Crystal, Symmetry, Method, E_f [eV atom⁻¹]
monoclinic AgCuIn2, "Pm, no. 6", PBEsol, 0.05
tetragonal V2BaP2, "I4/mmm, no. 139", r2SCAN, -0.99
tetragonal Cd4ScZr3, "I4mm, no. 107", PBEsol, -0.17
hexagonal InTi2N, "P63/mmc, no. 194", rev-vdW-DF2, -1.19